HfMn2Sb2 (I4/mmm); r2SCAN+SOC; net magnetization: 1.42 μB per atom
PbCu3Te2Se2 (Fmm2); DFT-r2SCAN; ρ: 6.561 g cm⁻³; average nearest-neighbour interatomic distance: 2.481 angstrom; a: 8.241 angstrom; unit-cell parameter b: 8.364 angstrom; unit cell dimension c: 11.91 angstrom; mean Te-site bond distance (CN = 3): 2.556 angstrom
Hf4Si2CN (P-3m1); MACE-MPA-0 (machine-learned potential); elastic modulus C$_{44}$: 117.8 GPa; Poisson's ratio from the Hill-averaged bulk and shear moduli: 0.269; longitudinal sound velocity v$_l$ (polycrystalline): 5.017 km/s; v$_t$ (polycrystal): 2.822 km/s; Debye temperature from elastic constants: 376.5 K
FeCo2PdNi4 (P-4m2); SevenNet-l3i5 (machine-learned potential); bulk elastic modulus: 205 GPa